First-principles data

With HSE06, we obtain for the (110) face of Sn5S6 in C2/m (slab thickness = 11.8 Å) a mean distance to the nearest neighbour of 2.578 Å, a distance between the film's outermost nuclei of 10.63 Å and a shortest distance between two atoms of 2.503 Å.